Calculated properties

Q: What does rev-vdW-DF2 give for CH3OH* → CH2OH* + H* on Mo(110) precovered with 8.9 Cl/nm² (1.12 nm² surface supercell) (remark: this method missed its lab check on clean surfaces' barriers; the layer rearranges into a higher form than its reference, and a lower one may exist)?
A: The intrinsic activation energy of the surface step, from the adsorbed reactant is 1.52 eV, the reverse activation energy relative to the separately adsorbed products is 0.52 eV and the E_TS − E(gas-phase reactant) is 1.32 eV.

Q: What does RPBE//rev-vdW-DF2 give for Ir(chd)(ads) → Ir(cyclo[CH2CHCHCHCHCH])(ads) + H(ads) on Ir(211) (chd: 1,3-cyclohexadiene) (remark: the barrier may be far too high, as the path may not begin at the reactant's lowest pose)?
A: The intrinsic activation energy of the surface step, from the adsorbed reactant is 0.44 eV.

Task: estimate the r2SCAN+rVV10//rev-vdW-DF2 result for the reaction Ni(Me-amd)2* → Ni(Me-amd)* + Me-amd* on Ni/Si-terminated NiSi(111) precovered with 5.2 Cl per nm² (1.54 nm² cell, Me-amd: N,N'-dimethylacetamidinate) (remark: the same calculation in rev-vdW-DF2 missed its lab check on clean surfaces' barriers; the layer rearranges into a higher form than its reference, and a lower one may exist; the saddle has no imaginary mode on a rigid slab; the surface itself rearranges; the search may have missed a lower arrangement of the layer).
Answer: intrinsic activation energy of the surface step, from the adsorbed reactant 0.15 eV

Task: estimate the optB88-vdW//rev-vdW-DF2 result for CH3OH* dissociation to CH3O* and H* on the Ru(0001) surface at a Cp precoverage of 1.3 nm⁻² (1.59 nm² surface supercell) (remark: the same calculation in rev-vdW-DF2 missed its lab check on clean surfaces' barriers).
Answer: intrinsic activation energy of the surface step, from the adsorbed reactant 0.66 eV and reverse activation energy relative to the separately adsorbed products 1.29 eV

Q: What does r2SCAN+rVV10//rev-vdW-DF2 give for the reaction CH2NCCH* → CHCN* + CH2* on Al/Cu-terminated θ-CuAl2(101) (remark: the same calculation in rev-vdW-DF2 missed its lab check)?
A: The intrinsic activation energy of the surface step, from the adsorbed reactant is 1.07 eV and the E_TS − E(gas-phase reactant) is -1.93 eV.

Task: estimate the RPBE//rev-vdW-DF2 result for the reaction Rh(C2H4)2(acac)* → Rh(C2H4)2* + acac* on Rh(111) precovered with 1.3 acac per nm² (1.57 nm² cell, acac: acetylacetonate) (remark: the reactant is unbound in this method, so this means little).
Answer: intrinsic activation energy of the surface step, from the adsorbed reactant 0.53 eV

Q: What does r2SCAN+rVV10//rev-vdW-DF2 give for Al(CH3)3(ads) → Al(CH3)2(ads) + CH3(ads) on RuAl(100) (Al termination, F precoverage 13.0 nm⁻²) (1.07 nm² surface supercell) (remark: the same calculation in rev-vdW-DF2 missed its lab check on clean surfaces' barriers; the surface itself rearranges; the layer rearranges into a higher form than its reference, and a lower one may exist; an earlier saddle may be higher)?
A: The intrinsic activation energy of the surface step, from the adsorbed reactant is 0.20 eV and the reverse activation energy relative to the separately adsorbed products is 1.20 eV.

Q: What does optB88-vdW//rev-vdW-DF2 give for the reaction Al(N(CH3)2)3* → Al(N(CH3)2)2* + N(CH3)2* on Al/Sc-terminated Al3Sc(111) precovered with 2.0 Me-amd per nm² (2.03 nm² cell, Me-amd: N,N'-dimethylacetamidinate) (remark: the same calculation in rev-vdW-DF2 missed its lab check on clean surfaces' barriers)?
A: The intrinsic activation energy of the surface step, from the adsorbed reactant is 0.76 eV, the E_TS − E(gas-phase reactant) is -1.04 eV and the ΔΔE_TS (covered − clean, each vs. gas phase) is 0.56 eV.

Q: What does optB88-vdW//rev-vdW-DF2 give for CHNH* → CH* + NH* over NiAl(110) terminated by Al and Ni, Al(CH3) precoverage 5.3 nm⁻² (0.94 nm² surface supercell) (remark: the same calculation in rev-vdW-DF2 missed its lab check on clean surfaces' barriers)?
A: The intrinsic activation energy of the surface step, from the adsorbed reactant is 1.24 eV and the ΔΔE_TS (covered − clean, each vs. gas phase) is 0.44 eV.